{"formula": "L10 NiFe", "case": "(110) surface, thickness t = 7.0 Å", "xc": "r²SCAN", "average DOS within approximately ±0.2 eV of the Fermi level [states/eV per atom]": 0.886, "near-E_F spin polarization [%]": -72.51, "maximum local spin moment [μ_B]": 3.239}
{"formula": "ordered Zr₀.₂Ti₀.₈N", "sg": "Immm", "case": "(001) surface, thickness t = 22.7 Å", "xc": "optB88-vdW", "average DOS within approximately ±0.2 eV of the Fermi level [states/eV per atom]": 0.457}
{"formula": "CuSe", "sg": "P4/nmm", "xc": "PBE+D3(BJ)", "average DOS within approximately ±0.2 eV of the Fermi level [states/eV per atom]": 0.674, "average electron speed at the Fermi level [10⁵ m/s]": 4.765}
{"formula": "TaN", "case": "(11-20) film, about 10 Å thick, with W for the outermost Ta", "xc": "PBE", "average DOS within approximately ±0.2 eV of the Fermi level [states/eV per atom]": 0.411}
{"formula": "D0a NbNi₃", "case": "(100) surface, thickness t = 6.3 Å", "xc": "r²SCAN", "average DOS within approximately ±0.2 eV of the Fermi level [states/eV per atom]": 0.466}
{"formula": "CoAl₃", "sg": "R3̄m", "xc": "PBEsol", "average DOS within approximately ±0.2 eV of the Fermi level [states/eV per atom]": 0.492, "average electron speed at the Fermi level [10⁵ m/s]": 5.208, "near-E_F spin polarization [%]": -19.91, "maximum local spin moment [μ_B]": 0.589}
{"formula": "Fe", "sg": "Fm3̄m", "case": "(111) surface, thickness t = 11.8 Å", "xc": "r²SCAN", "remark": "doubtful", "average DOS within approximately ±0.2 eV of the Fermi level [states/eV per atom]": 1.859}
{"formula": "HfTaN2", "sg": "P-6m2", "case": "(11-20) surface, 4.6 Å film", "xc": "PBE", "average DOS within approximately ±0.2 eV of the Fermi level [states/eV per atom]": 0.719}
{"formula": "Ti", "sg": "Fm3̄m", "case": "(111) surface, thickness t = 19.0 Å", "xc": "PBE", "average DOS within approximately ±0.2 eV of the Fermi level [states/eV per atom]": 1.826}
{"formula": "diamond cubic Sn", "xc": "WC", "average DOS within approximately ±0.2 eV of the Fermi level [states/eV per atom]": 0.066}
{"formula": "CrNiTe₂", "sg": "P3̄m1", "case": "(112̄0) surface, thickness t = 8.0 Å", "xc": "PBEsol", "average DOS within approximately ±0.2 eV of the Fermi level [states/eV per atom]": 0.767, "near-E_F spin polarization [%]": 26.66, "maximum local spin moment [μ_B]": 3.185}
{"formula": "Zr2NbN3", "sg": "Immm", "case": "(010) surface, 4.5 Å film", "xc": "PBEsol", "remark": "doubtful", "average DOS within approximately ±0.2 eV of the Fermi level [states/eV per atom]": 0.474}
{"formula": "Au", "sg": "Fm-3m", "case": "(111) surface, 9.5 Å film", "xc": "r²SCAN+D3(BJ)", "average DOS within approximately ±0.2 eV of the Fermi level [states/eV per atom]": 0.294}
{"formula": "PtNiSi2", "sg": "Pmn21", "xc": "PBE", "average DOS within approximately ±0.2 eV of the Fermi level [states/eV per atom]": 0.290}
{"formula": "ordered Ta₀.₅Nb₀.₅C", "sg": "R3̄m", "case": "(112̄0) surface, thickness t = 9.5 Å", "xc": "PBE", "average DOS within approximately ±0.2 eV of the Fermi level [states/eV per atom]": 0.385}
{"formula": "ordered W₀.₅Mo₀.₅Te₂", "sg": "Pmn2₁", "case": "freestanding sheet, 1L", "xc": "r²SCAN", "average DOS within approximately ±0.2 eV of the Fermi level [states/eV per atom]": 0.159}
{"formula": "VOCl", "sg": "Pmmn", "case": "sheet, 2 layers", "xc": "PBE+D3(BJ)", "average DOS within approximately ±0.2 eV of the Fermi level [states/eV per atom]": 0.745, "near-E_F spin polarization [%]": 100, "maximum local spin moment [μ_B]": 1.881}
{"formula": "NiAl₂", "sg": "P3̄m1", "xc": "PBE", "average DOS within approximately ±0.2 eV of the Fermi level [states/eV per atom]": 0.414}
{"formula": "IrCu", "sg": "P6̄m2", "case": "(112̄0) surface, thickness t = 8.0 Å", "xc": "PBE", "average DOS within approximately ±0.2 eV of the Fermi level [states/eV per atom]": 1.055}
{"formula": "zinc-blende NbN", "sg": "F-43m", "case": "(110) surface, 10.1 Å film", "xc": "r²SCAN", "average DOS within approximately ±0.2 eV of the Fermi level [states/eV per atom]": 0.536}
{"formula": "W", "case": "slab cut parallel to the (111) plane, around 7 Å in thickness", "xc": "PW91", "average DOS within approximately ±0.2 eV of the Fermi level [states/eV per atom]": 0.915}
{"formula": "HfGe2", "sg": "Cmcm", "case": "(001) surface, 5.6 Å film", "xc": "LDA", "average DOS within approximately ±0.2 eV of the Fermi level [states/eV per atom]": 0.497}
{"formula": "TiW", "sg": "Cmmm", "case": "(010) surface, 9.1 Å film", "xc": "PBE", "average DOS within approximately ±0.2 eV of the Fermi level [states/eV per atom]": 1.490}
{"formula": "MgHg₂", "sg": "C2/m", "case": "(001) surface, thickness t = 13.5 Å", "xc": "PBE", "average DOS within approximately ±0.2 eV of the Fermi level [states/eV per atom]": 0.331}